Relaxed structures from a DFT study of an O vacancy near the interface of SiO2 on the polar faces of 4H-SiC

They can include metastable forms and reference structures, such as a clean host or a free molecule. Learned potentials proposed many of the starting structures, and made any amorphous part.

A reaction's end (C91FH9O62Si120), relaxed in HSE06:
283
Lattice="11.0972 0 0 -0.4268 11.089 0 -0.8096 0.6209 25.9901" pbc="T T T"
C 4.04 4.629 0.506
C 3.153 7.623 0.631
C 7.95 1.043 0.746
C 4.917 1.632 0.669
C 0.956 5.297 0.732
C 6.14 6.859 0.707
C 8.262 9.024 0.719
C 10.835 0.113 0.779
C 1.873 2.38 0.777
C 10.001 3.049 0.803
C 7.02 3.888 0.785
C 9.173 6.065 0.816
C 0.171 8.289 0.816
C 5.289 9.816 0.802
C 2.303 10.56 0.775
Si 3.613 2.897 1.249
Si 2.739 5.85 1.178
Si 5.721 5.126 1.296
Si 4.862 8.084 1.34
Si 7.021 10.323 1.284
Si 1.445 0.661 1.395
Si 6.584 2.174 1.362
Si 0.595 3.578 1.399
Si 8.726 4.318 1.4
Si -0.236 6.583 1.446
Si 7.84 7.316 1.358
Si 1.884 8.818 1.355
Si 9.97 9.498 1.389
Si 4.02 11.042 1.379
Si 9.62 1.364 1.512
C 2.747 5.845 3.13
C 6.59 2.154 3.246
C 3.616 2.901 3.173
C 5.722 5.112 3.198
C 7.87 7.32 3.24
C 4.873 8.073 3.223
C 1.902 8.807 3.241
C 7.03 10.315 3.2
C 1.464 0.67 3.272
C 9.598 1.39 3.344
C 0.615 3.611 3.274
C 8.731 4.359 3.27
C -0.224 6.574 3.297
C 9.996 9.523 3.268
C 4.03 11.039 3.254
Si 5.307 3.39 3.849
Si 2.339 4.129 3.828
Si 4.445 6.343 3.828
Si 6.588 8.574 3.84
Si 6.168 0.432 3.869
Si 3.182 1.182 3.866
Si 0.208 1.898 3.93
Si 8.295 2.636 3.897
Si 10.442 4.847 3.898
Si 7.433 5.596 3.858
Si 1.496 7.075 3.856
Si 9.578 7.806 3.893
Si 3.604 9.309 3.873
Si 0.617 10.028 3.888
Si 8.723 10.752 3.906
C 5.318 3.388 5.748
C 2.35 4.132 5.737
C 7.446 5.602 5.748
C 4.459 6.35 5.731
C 6.594 8.572 5.738
C 6.175 0.424 5.759
C 3.19 1.18 5.766
C 0.207 1.902 5.801
C 8.301 2.638 5.775
C 10.448 4.855 5.773
C 1.501 7.08 5.75
C 9.589 7.813 5.772
C 3.613 9.311 5.765
C 0.627 10.035 5.78
C 8.728 10.76 5.784
Si 1.49 0.675 6.408
Si 9.585 1.401 6.388
Si 6.591 2.145 6.382
Si 3.62 2.9 6.392
Si 0.648 3.635 6.382
Si 8.733 4.368 6.373
Si 5.735 5.119 6.363
Si 2.77 5.851 6.385
Si -0.209 6.585 6.37
Si 7.87 7.335 6.362
Si 4.891 8.075 6.374
Si 1.915 8.806 6.393
Si 10.017 9.537 6.4
Si 7.02 10.285 6.399
Si 4.044 11.034 6.396
C 8.744 4.37 8.248
C 5.739 5.124 8.244
C -0.196 6.594 8.244
C 7.874 7.346 8.236
C 1.498 0.681 8.296
C 9.591 1.401 8.257
C 6.594 2.138 8.263
C 3.63 2.896 8.29
C 0.662 3.639 8.256
C 2.775 5.853 8.281
C 4.901 8.078 8.269
C 1.924 8.811 8.283
C 10.026 9.546 8.282
C 7.026 10.292 8.29
C 4.051 11.034 8.293
Si 10.056 3.119 8.842
Si 7.006 3.871 8.837
Si 9.178 6.129 8.82
Si 7.889 0.932 8.917
Si 1.927 2.414 8.927
Si 4.049 4.62 8.921
Si 1.069 5.358 8.908
Si 6.178 6.844 8.889
Si 3.205 7.578 8.917
Si 0.216 8.313 8.898
Si 8.31 9.06 8.902
Si 5.323 9.798 8.929
Si 2.353 10.537 8.925
Si -0.645 11.278 8.905
Si 4.9 1.664 8.951
C 10.076 3.11 10.696
C 7.003 3.865 10.685
C 9.184 6.139 10.664
C 7.901 0.941 10.824
C 1.933 2.426 10.832
C 4.06 4.623 10.826
C 1.074 5.357 10.813
C 6.186 6.846 10.784
C 3.215 7.582 10.82
C 0.221 8.311 10.785
C 8.316 9.066 10.795
C 5.33 9.801 10.836
C 2.362 10.543 10.818
C -0.638 11.289 10.79
C 4.907 1.667 10.883
Si 8.755 4.37 11.084
Si 1.501 0.692 11.411
Si 9.618 1.444 11.438
Si 5.794 5.109 11.391
Si -0.234 6.577 11.386
Si 7.905 7.316 11.378
Si 1.924 8.816 11.419
Si 10.041 9.558 11.378
Si 7.04 10.303 11.441
Si 6.635 2.185 11.465
Si 3.625 2.917 11.511
Si 0.624 3.636 11.451
Si 2.785 5.858 11.45
Si 4.922 8.075 11.465
Si 4.058 11.02 11.512
C 8.766 4.35 12.803
C 10.053 9.569 13.247
C 1.514 0.695 13.268
C 5.845 5.103 13.271
C -0.255 6.552 13.281
C 7.928 7.29 13.268
C 1.912 8.815 13.292
C 7.048 10.303 13.337
C 9.623 1.466 13.385
C 6.663 2.207 13.395
C 0.586 3.642 13.398
C 2.807 5.875 13.352
C 4.945 8.071 13.406
C 3.612 2.941 13.478
C 4.073 11.006 13.464
Si 10.218 4.817 13.828
Si 7.672 5.456 13.779
Si 9.625 7.828 13.821
Si 8.407 2.902 13.897
Si 4.576 6.313 13.921
Si 1.448 7.089 13.887
Si 6.691 8.542 13.943
Si 0.654 10.063 13.877
Si 8.772 10.781 13.867
Si 6.232 0.479 14.04
Si 3.191 1.168 13.989
Si 0.252 1.888 13.986
Si 5.386 3.438 13.972
Si 2.263 4.214 14.033
Si 3.587 9.23 14.048
C 8.755 4.472 15.111
H 1.281 7.16 15.333
O 9.576 7.98 15.45
O 0.685 10.224 15.521
O 2.962 1.044 15.619
O 0.431 1.663 15.646
O 5.554 3.658 15.605
O 1.97 4.509 15.64
O 4.787 6.173 15.553
O 7.021 8.587 15.574
O 8.776 10.54 15.551
O 6.273 0.589 15.672
O 3.347 8.932 15.658
H 8.932 0.869 15.942
F 8.684 1.818 15.889
Si 8.509 8.996 16.119
Si 1.525 0.557 16.217
H 8.747 4.513 16.195
Si 5.163 4.928 16.528
Si 2.373 5.138 17.082
O 2.431 6.752 17.098
Si 3.073 8.245 17.116
Si 6.378 0.822 17.286
O 3.845 4.557 17.382
H 10.286 1.727 17.558
O 6.199 5.304 17.699
O 8.748 8.883 17.682
O 4.982 1.524 17.777
O 4.518 8.184 17.822
O 1.168 11.493 17.823
O 6.083 10.379 17.861
O 2.061 9.105 18.038
O 9.685 1.286 18.161
O 1.47 4.577 18.302
Si 8.215 1.951 18.404
O 8.41 3.598 18.438
O 8.847 6.34 18.594
Si 5.578 9.062 18.653
Si 8.372 7.87 18.892
Si 1.445 10.307 18.93
O 6.772 8.046 19.05
Si 4.524 2.227 19.165
O 2.951 2.574 19.205
Si 5.791 5.073 19.292
Si 8.563 4.93 19.38
O 5.373 3.533 19.495
Si 1.852 3.672 19.607
O 0.038 9.989 19.641
H 4.765 5.996 19.764
O 7.851 1.399 19.891
O 4.867 9.573 19.996
O 0.516 2.917 20.115
O 7.162 5.217 20.14
O 9.114 8.409 20.206
O 2.483 10.625 20.153
O 4.881 1.172 20.321
O 9.711 4.676 20.479
Si 4.025 10.755 20.68
O 2.389 4.602 20.848
Si 10.048 9.599 20.77
Si -0.561 3.484 21.196
O 9.102 10.837 21.21
Si 8.576 1.062 21.284
O 9.539 2.317 21.666
O 1.025 6.651 21.75
Si 1.594 5.182 22.144
O -0.268 8.983 22.052
O 4.479 10.655 22.234
O 7.336 0.87 22.319
O 0.331 4.162 22.393
Si 0.185 7.609 22.75
Si 5.576 11.479 23.112
O 9.965 6.77 23.22
O 2.469 5.402 23.495
O 5.183 1.528 23.875
O 1.153 7.906 24.021
O 8.811 4.458 24.131
O 9.743 2.035 24.333
O 4.133 3.69 24.252
O 5.017 6.002 24.302
O 3.924 8.209 24.283
O 6.67 8.222 24.303
O 2.35 10.123 24.348
O 2.591 1.595 24.397
O 8.67 10.388 24.356
O 6.097 10.6 24.351
O -0.029 11.241 24.357
Si 9.579 5.868 24.494
Si 3.639 5.155 24.6
Si 4.053 2.198 24.78
Si 5.294 7.512 24.829
Si 2.423 8.569 24.77
Si 7.291 9.657 24.859
Si 1.471 11.327 24.924
Si 9.604 11.631 24.907
Si 8.781 3.118 25.07
O -0.108 5.66 25.311
O 7.436 2.133 25.36
O 8.553 6.765 25.376
H 0.984 3.01 25.673
H 6.24 4.494 25.681
H -0.656 8.866 25.711
H 4.447 10.45 25.701

A reaction's end (C91FH9O62Si120), relaxed in HSE06:
283
Lattice="11.0972 0 0 -0.4268 11.089 0 -0.8096 0.6209 25.9901" pbc="T T T"
C 4.074 4.649 0.512
C 4.951 1.647 0.648
C 3.174 7.636 0.628
C 7.978 1.062 0.739
C 0.982 5.314 0.734
C 6.166 6.878 0.711
C 8.282 9.05 0.699
C 10.866 0.125 0.777
C 1.901 2.393 0.77
C 10.028 3.064 0.803
C 7.045 3.903 0.79
C 9.195 6.082 0.814
C 0.192 8.301 0.814
C 5.32 9.83 0.782
C 2.331 10.573 0.77
Si 3.642 2.91 1.238
Si 2.764 5.864 1.18
Si 5.749 5.143 1.303
Si 4.885 8.099 1.335
Si 7.046 10.341 1.28
Si 1.473 0.673 1.392
Si 6.61 2.188 1.359
Si 0.621 3.591 1.396
Si 8.75 4.332 1.401
Si -0.215 6.597 1.448
Si 7.865 7.338 1.352
Si 1.905 8.83 1.351
Si 9.991 9.512 1.382
Si 4.049 11.056 1.365
Si 9.647 1.377 1.508
C 2.762 5.851 3.131
C 6.605 2.159 3.243
C 3.633 2.906 3.166
C 5.739 5.12 3.201
C 7.886 7.33 3.235
C 4.886 8.081 3.219
C 1.916 8.813 3.237
C 7.045 10.321 3.196
C 4.047 11.044 3.244
C 1.48 0.675 3.269
C 9.614 1.395 3.341
C 0.632 3.617 3.272
C 8.747 4.365 3.271
C -0.211 6.579 3.298
C 10.009 9.529 3.264
Si 5.321 3.395 3.847
Si 2.354 4.132 3.826
Si 4.458 6.349 3.827
Si 6.601 8.579 3.837
Si 6.182 0.436 3.866
Si 3.197 1.186 3.861
Si 0.223 1.902 3.927
Si 8.309 2.64 3.895
Si 10.456 4.851 3.898
Si 7.448 5.603 3.857
Si 1.508 7.079 3.856
Si 9.591 7.812 3.892
Si 3.617 9.315 3.868
Si 0.629 10.032 3.884
Si 8.736 10.757 3.904
C 5.323 3.384 5.746
C 2.355 4.128 5.736
C 7.451 5.599 5.747
C 4.463 6.347 5.729
C 1.504 7.076 5.75
C 6.598 8.569 5.736
C 6.179 0.419 5.756
C 3.195 1.175 5.762
C 0.211 1.899 5.799
C 8.306 2.634 5.773
C 10.453 4.852 5.774
C 9.594 7.81 5.773
C 3.617 9.307 5.761
C 0.631 10.031 5.777
C 8.733 10.756 5.782
Si 1.493 0.669 6.406
Si 9.588 1.397 6.387
Si 6.594 2.139 6.379
Si 3.624 2.894 6.39
Si 0.651 3.631 6.382
Si 8.736 4.363 6.373
Si 5.738 5.114 6.361
Si 2.773 5.846 6.385
Si -0.206 6.581 6.372
Si 7.872 7.331 6.363
Si 4.894 8.07 6.373
Si 1.918 8.8 6.392
Si 10.02 9.533 6.401
Si 7.023 10.279 6.398
Si 4.047 11.028 6.393
C 8.738 4.357 8.249
C 5.734 5.112 8.243
C -0.203 6.582 8.247
C 7.869 7.333 8.236
C 1.49 0.668 8.294
C 9.585 1.389 8.257
C 6.588 2.125 8.26
C 3.624 2.883 8.288
C 0.655 3.627 8.258
C 2.768 5.84 8.281
C 4.894 8.063 8.268
C 1.917 8.796 8.282
C 10.021 9.534 8.283
C 7.021 10.279 8.288
C 4.044 11.019 8.289
Si 10.048 3.105 8.845
Si 6.997 3.856 8.835
Si 9.17 6.115 8.822
Si 7.882 0.917 8.916
Si 4.891 1.647 8.945
Si 1.919 2.399 8.925
Si 4.042 4.606 8.92
Si 1.062 5.345 8.911
Si 6.171 6.83 8.891
Si 3.197 7.563 8.92
Si 0.208 8.3 8.902
Si 8.305 9.045 8.903
Si 5.316 9.782 8.926
Si 2.343 10.521 8.921
Si -0.655 11.265 8.908
C 10.058 3.089 10.702
C 6.986 3.842 10.684
C 9.166 6.117 10.667
C 7.884 0.919 10.823
C 1.915 2.403 10.827
C 4.044 4.601 10.825
C 1.058 5.337 10.819
C 6.171 6.825 10.787
C 3.2 7.559 10.826
C 0.204 8.29 10.791
C 8.303 9.04 10.794
C 5.315 9.775 10.83
C 2.339 10.517 10.811
C -0.66 11.269 10.798
C 4.887 1.637 10.875
Si 8.736 4.349 11.085
Si 1.481 0.668 11.408
Si 9.594 1.422 11.448
Si 5.776 5.087 11.392
Si -0.255 6.556 11.392
Si 7.888 7.295 11.386
Si 1.907 8.792 11.425
Si 10.021 9.536 11.392
Si 7.027 10.275 11.436
Si 6.611 2.159 11.454
Si 3.608 2.89 11.5
Si 0.609 3.614 11.45
Si 2.77 5.833 11.459
Si 4.905 8.052 11.471
Si 4.032 10.984 11.501
C 8.741 4.33 12.807
C 1.485 0.664 13.264
C 5.822 5.072 13.273
C -0.289 6.523 13.286
C 7.905 7.262 13.282
C 1.885 8.781 13.301
C 10.024 9.547 13.26
C 7.027 10.271 13.318
C 9.588 1.447 13.419
C 6.625 2.171 13.385
C 0.566 3.614 13.396
C 2.786 5.84 13.367
C 4.922 8.038 13.414
C 4.031 10.954 13.443
C 3.588 2.902 13.452
Si 10.198 4.784 13.831
Si 7.643 5.429 13.787
Si 8.36 2.876 13.868
Si 4.559 6.282 13.937
Si 1.415 7.054 13.885
Si 9.597 7.807 13.851
Si 0.624 10.032 13.88
Si 8.736 10.769 13.911
Si 6.19 0.421 13.983
Si 3.17 1.131 13.968
Si 0.231 1.861 13.98
Si 5.348 3.406 13.966
Si 2.251 4.165 14.032
Si 6.666 8.52 13.951
Si 3.554 9.169 14.08
C 8.735 4.412 15.121
H 1.218 7.124 15.321
O 9.53 7.947 15.485
O 0.679 10.197 15.525
O 8.747 10.517 15.538
O 6.187 0.472 15.601
O 2.957 1.01 15.599
O 0.432 1.64 15.641
O 5.471 3.631 15.591
O 4.787 6.154 15.568
O 6.984 8.573 15.581
O 2.001 4.372 15.655
O 3.32 8.79 15.696
Si 8.477 9.018 16.112
Si 1.53 0.526 16.216
H 8.726 4.47 16.203
Si 5.164 4.903 16.541
H 10.359 1.757 16.94
O 2.196 6.643 17.046
Si 2.342 5.039 17.096
Si 2.938 8.085 17.135
Si 6.065 0.429 17.203
F 7.555 2.646 17.358
O 3.856 4.593 17.436
O 4.964 1.54 17.677
O 6.274 5.219 17.669
O 8.67 9.027 17.688
O 5.179 10.033 17.652
H 7.379 0.485 17.814
O 9.903 1.546 17.767
O 1.214 11.47 17.818
O 4.26 7.731 18.006
O 1.987 9.035 18.044
O 1.488 4.45 18.333
Si 8.761 2.463 18.376
O 9.208 4.004 18.569
Si 5.27 8.791 18.671
O 8.993 6.66 18.846
O 6.674 8.043 18.944
Si 1.436 10.276 18.924
Si 8.287 8.112 18.954
Si 4.592 2.171 19.124
Si 5.954 4.965 19.274
O 3.033 2.564 19.358
O 5.504 3.432 19.485
Si 8.863 5.221 19.571
O 0.012 10.015 19.636
O 8.244 1.739 19.73
Si 1.908 3.67 19.699
H 4.956 5.878 19.817
O 5.021 0.994 20.136
O 7.341 5.124 20.095
O 4.768 9.34 20.099
O 2.483 10.598 20.142
O 0.537 3.02 20.282
O 8.828 8.828 20.282
Si 4.038 10.666 20.651
O 9.891 5.023 20.796
Si 10.015 9.788 20.806
O 2.444 4.69 20.875
Si 8.675 1.325 21.239
O 9.279 11.156 21.267
Si -0.476 3.69 21.375
O 9.509 2.607 21.788
O 1.067 6.748 21.765
O -0.333 9.033 22.034
O 7.328 1.019 22.114
Si 1.695 5.308 22.184
O 4.516 10.716 22.2
O 0.487 4.263 22.564
Si 0.175 7.682 22.745
Si 5.636 11.576 23.015
O 9.976 6.818 23.226
O 2.591 5.587 23.502
O 5.238 1.605 23.816
O 1.13 7.996 24.022
O 8.857 4.479 24.131
O 4.103 3.723 24.228
O 6.212 10.7 24.233
O 9.777 2.046 24.342
O 5.115 6.005 24.336
O 3.936 8.181 24.282
O 6.675 8.282 24.298
O 0.021 11.261 24.349
O 2.642 1.598 24.378
O 2.418 10.142 24.357
O 8.737 10.39 24.352
Si 9.608 5.899 24.494
Si 3.705 5.205 24.616
Si 4.094 2.225 24.749
Si 5.329 7.534 24.836
Si 2.443 8.581 24.767
Si 7.324 9.708 24.83
Si 1.519 11.339 24.919
Si 9.653 11.642 24.905
Si 8.816 3.137 25.07
O -0.08 5.701 25.311
O 7.463 2.162 25.354
O 8.559 6.776 25.373
H 1.007 3.021 25.666
H 6.268 4.513 25.686
H -0.636 8.874 25.71
H 4.483 10.464 25.679
